PBE0-D3(BJ)/SMD//B3LYP-D4 gives the aqueous cleavage of the Si-N bond of Si(OH)3-NHSi(OH)3 (a cluster model of silicon nitride) by the HO2⁻ anion with its O-O bond intact (plus 3 explicit H2O, etchant conc. 1 M, proceeding associatively) (remark: this method missed its lab check) a Gibbs free energy of the reactant complex relative to the separated reactants at 25 °C of -22.5 kJ mol⁻¹, a ΔG of TS1 for Si-O bond formation at 25 °C with respect to the separate reactants of 22.0 kJ mol⁻¹, a ΔG(INT1, adduct) at 25 °C relative to separated reactants of 5.0 kJ mol⁻¹, a Gibbs free energy of the second transition state (H transfer) relative to the separated reactants at 25 °C of 25.2 kJ mol⁻¹, a free energy of intermediate 2 (an adduct) with respect to the isolated reactants at 25 °C of -1.0 kJ mol⁻¹ and a G_rel of the 3rd TS (Si-N bond-breaking step, T = 25 °C, zero at isolated reactants) of 8.1 kJ mol⁻¹.
LC-ωPBE-D3(BJ)/SMD//B3LYP-D4 gives wet-chemical Si-H bond oxidation by aqueous H2O2 in a Si(SiH3)3-H cluster representing silicon (+3 explicit H2O, 1 M etchant, 1-step oxidation) (remark: this method missed its lab check) a Gibbs free energy of the reactant complex relative to the separated reactants at 25 °C of 30.7 kJ mol⁻¹, a transition-state free energy relative to infinitely separated reactants at 25 °C (Si–O and H–O bonds form as Si–H and O–O bonds break) of 167.4 kJ mol⁻¹ and a relative Gibbs energy of the post-reaction complex (25 °C, separated reactants as zero) of -379.5 kJ mol⁻¹.